| formula | space group | functional | E_f [eV per atom] |
|---|---|---|---|
| AlCoNd3S7 | P6_3, No. 173 | GGA-PBE | -1.85 |